Simulation summary

| Formula | System | Functional | Result |
|---|---|---|---|
| gaseous CoHF2⁺ | quartet, rearranged, cation of: difluorohydridocobalt | ωB97X-D3(BJ) | Co-H distance 2.809 Å; shortest Co-F distance 1.691 Å |
| the gas-phase ligand exchange CoCp(CO)2 + AlH3 → CoH(CO)2 + AlH2Cp | - | ωB97X-D3(BJ) | Co-H distance (new bond in the first product) 1.58 Å; Co-H Mayer bond order (new bond in the first product) 0.88; Hirshfeld charge on the Co in the first product 0.10 e; Al-C distance (new bond in the second product) 2.23 Å; Al-C Mayer bond order (new bond in the second product) 1.88; Hirshfeld charge on the Al in the second product 0.40 e |